Crystal, Symmetry, Case, Theory, Remark, Result
VCl3, R-3, "sheet, 1 layer", rev-vdW-DF2, -, nearest-neighbor distance averaged over all atoms 2.369 Å; geometric thickness (center to center of the outermost atoms) 2.728 Å; a-axis lattice constant 5.939 Å
(110) HfS surface, "I4_1md, No. 109", 17.9 Å thin film, DFT (r2SCAN), -, nearest-neighbor distance averaged over all atoms 2.570 Å; distance between the top and bottom atomic planes of the slab 17.10 Å; separation of the closest pair of atoms 2.473 Å
(110) La5YAg4 surface, "P4/mmm, No. 123", 10.6 Å thin film, DFT (r2SCAN), -, nearest-neighbor distance averaged over all atoms 3.164 Å; distance between the top and bottom atomic planes of the slab 8.366 Å; separation of the closest pair of atoms 3.097 Å
(001) HfTiN surface, "C2/m, No. 12", 4.8 Å thin film, DFT (r2SCAN), -, nearest-neighbor distance averaged over all atoms 2.134 Å; distance between the top and bottom atomic planes of the slab 2.634 Å; separation of the closest pair of atoms 2.125 Å
(100) Au3Ag7 surface, "C2/m, No. 12", 7.9 Å thin film, DFT (PBEsol), -, nearest-neighbor distance averaged over all atoms 2.790 Å; distance between the top and bottom atomic planes of the slab 6.779 Å; separation of the closest pair of atoms 2.772 Å
(11-20) AgCu3Ni2Sn2 surface, "R-3m, No. 166", 8.6 Å thin film, DFT (r2SCAN), -, nearest-neighbor distance averaged over all atoms 2.518 Å; distance between the top and bottom atomic planes of the slab 7.218 Å; separation of the closest pair of atoms 2.461 Å
(11-20) NiAgCu2 surface, "R-3m, No. 166", 3.9 Å thin film, DFT (PBEsol), -, nearest-neighbor distance averaged over all atoms 2.438 Å; distance between the top and bottom atomic planes of the slab 2.945 Å; separation of the closest pair of atoms 2.190 Å
(11-20) CoPdNi4 surface, "P3m1, No. 156", 6.3 Å thin film, DFT (PBEsol), -, nearest-neighbor distance averaged over all atoms 2.372 Å; distance between the top and bottom atomic planes of the slab 5.524 Å; separation of the closest pair of atoms 2.299 Å
Ir3Co, R-3m, "(11-20) surface, 4.0 Å film", DFT (PBEsol), -, nearest-neighbor distance averaged over all atoms 2.474 Å; distance between the top and bottom atomic planes of the slab 2.532 Å; separation of the closest pair of atoms 2.286 Å
(001) Cu5Zn6 surface, "Immm, No. 71", 11.3 Å thin film, DFT (r2SCAN), -, nearest-neighbor distance averaged over all atoms 2.461 Å; distance between the top and bottom atomic planes of the slab 10.11 Å; separation of the closest pair of atoms 2.444 Å
(100) matlockite-type GdOCl surface, -, 9.7 Å thin film, DFT (PBEsol), -, nearest-neighbor distance averaged over all atoms 2.443 Å; distance between the top and bottom atomic planes of the slab 7.883 Å; separation of the closest pair of atoms 2.152 Å
(100) GaAl2AsSb2 surface, "I-4m2, No. 119", 8.5 Å thin film, hybrid DFT (HSE06), -, nearest-neighbor distance averaged over all atoms 2.548 Å; distance between the top and bottom atomic planes of the slab 7.003 Å; separation of the closest pair of atoms 2.434 Å
(010) orthorhombic BiVO4 surface, -, 11.9 Å thin film, hybrid DFT (HSE06), -, nearest-neighbor distance averaged over all atoms 1.795 Å; distance between the top and bottom atomic planes of the slab 10.62 Å; separation of the closest pair of atoms 1.630 Å
KNa2P, -, "slab model of the (110) surface, ~8 Å thick, indexed on the ordered crystal's axes, outermost Na replaced by Li", DFT (PBEsol), -, nearest-neighbor distance averaged over all atoms 2.878 Å; geometric thickness (center to center of the outermost atoms) 5.602 Å; distance from a substituted site to the nearest host atom in the film 2.837 Å
PuPt2Si2, P4/nmm, "(100) surface, 6.3 Å film", DFT (PBEsol), not the ground state, nearest-neighbor distance averaged over all atoms 2.534 Å; distance between the top and bottom atomic planes of the slab 4.429 Å; separation of the closest pair of atoms 2.349 Å
(110) ScIrCoIn surface, "F-43m, No. 216", 8.9 Å thin film, DFT (r2SCAN), -, nearest-neighbor distance averaged over all atoms 2.606 Å; distance between the top and bottom atomic planes of the slab 7.363 Å; separation of the closest pair of atoms 2.497 Å